SiGe(11-20) surface (R-3m, #166), H-passivated thin film, t = 5.9 Å by rSCAN (remark: doubtful: it includes the strain energy of another functional's geometry) -> surface energy referenced to the bulk and molecular H$_2$ 0.203 J m-2